Calculated properties

When O(i)⁰ in hcp Ag (supercell of 36 atoms) is calculated with PBEsol, the largest shift of a host atom is 0.182 Å. When a neutral In vacancy in ScCu2InO4 (P-3m1) (under -1% of biaxial strain in the (0001) plane, 32-atom cell, from the pure elements) is calculated with r²SCAN (remark: doubtful: it includes the strain energy of another functional's geometry), the formation energy is 6.37 eV.